Computed values

According to DFT-PBEsol, an In atom occupying a Ga lattice site (next to 1 N) in Ga3N2P (P3m1) (1 in every 12 substituted) has a substitution energy E_sub of 1.68 eV.
According to DFT-PBEsol, Ca5MnP4 (Cm) (remark: not the ground state) has an isotropic shear modulus μ (Hill approximation) of 30.02 GPa, a polycrystalline Young's modulus (Hill) of 75.05 GPa, a highest spin moment of any atom of 3.832 μB, a Poisson's ratio (Voigt–Reuss–Hill average) of 0.250, a longitudinal wave speed cL in a polycrystal of 5.782 km/s and a shear sound speed (polycrystalline) of 3.339 km/s.
According to hybrid DFT (HSE06), La2Mn3RhP4 (P-4m2) has a density of states within about 0.4 eV of the Fermi energy of 0.520 states/eV per atom.
According to HISS, a (11-20)-oriented CsLi2BiBr6 surface (R-3) (6.9 Å slab) has a theoretical Eg^dir of 4.418 eV.
At the DFT-PBEsol level, Hf4ZrC4 (I4/m) shows a density of states within about 0.4 eV of the Fermi energy of 0.279 states/eV per atom.
According to hybrid DFT (HSE06), a (11-20)-oriented BaSrSeTe surface (R3m) (7.0 Å slab) has an ionisation energy of 4.16 eV.
At the DFT (r2SCAN) level, Cs8AgAu3Bi4 (C2/m) shows an avg. distance from Au to its 2 NNs of 2.753 Å and an avg. distance from Ag to its 2 NNs of 2.763 Å.
According to r2SCAN+D3(BJ), Sr2Al3Sn (R-3m) has a density of states within about 0.4 eV of the Fermi energy of 0.386 states/eV per atom.
According to PET-OMat-S (machine-learned potential), a (11-20)-oriented YScCSe surface (P63mc) (9.0 Å slab) has a surface energy of 1.26 J/m².
At the DFT-PBEsol level, a neutral vacant Cr site in Ba3CrO5 (I4/mcm) (36-site supercell) shows a theoretical occupied-unoccupied gap of 0.000 eV.
At the DFT (r2SCAN) level, a neutral vacant Si site in Ta2TiC2Si (I4mm) (30-site supercell) shows a mean outward NN displacement Δr around the defect of -0.014 Å and a largest displacement of a host atom of 0.107 Å.
According to DFT-PBEsol, CaIn2Ir4Sn4 (I-42m) has a bulk modulus B of 131 GPa.
According to hybrid DFT (HSE06), the (100) surface of Ti3In (Pmmn) (11.8 Å film) has a work function of 4.34 eV.
At the hybrid DFT (HSE06) level, the (100) surface of Mg2CuInS4 (I-42m) (11.2 Å film) shows an electron affinity (EA) of 3.39 eV.
At the DFT-PBEsol level, a neutral vacant N site (site 2 of 4) in Ga2Al3N4P (R3m) (30-site supercell) (remark: doubtful: it relaxed to a cell whose proportions differ from the given one's by over 8%) shows a density of states within about 0.4 eV of the Fermi energy of 0.153 states/eV per atom.
According to EV93, a neutral vacant In site in Ti4InSbN2 (P-6m2) (32-site supercell) has a density of states within about 0.4 eV of the Fermi energy of 0.637 states/eV per atom.